* BaO₂Se₂SrZn₂ (space group P3m1, #156): HSE06 theoretical smallest direct band-gap energy E_g,dir 3.14 eV, theoretical electronic band gap E_g with SOC included 3.01 eV, theoretical smallest direct gap including spin–orbit coupling (SOC) 3.01 eV